## m-HfO2, N-Sn pair (N(i)–Sn(Hf))
r2SCAN results
remark: N_i can rearrange into a lower defect
binding energy of the complex for (Sn(Hf)-N(i))^3+ formed from Sn(Hf)^0 + N(i)^3+ (positive if bound): 0.18 eV
binding energy of the complex for (Sn(Hf)-N(i))^2+ formed from Sn(Hf)^0 + N(i)^2+ (positive if bound): 0.10 eV
binding energy of the complex for (Sn(Hf)-N(i))^+ formed from Sn(Hf)^0 + N(i)^+ (positive if bound): 0.10 eV
binding energy of the complex for (Sn(Hf)-N(i))^0 formed from Sn(Hf)^0 + N(i)^0 (positive if bound): 0.21 eV
binding energy of the complex for (Sn(Hf)-N(i))^- formed from Sn(Hf)^0 + N(i)^- (positive if bound): 0.29 eV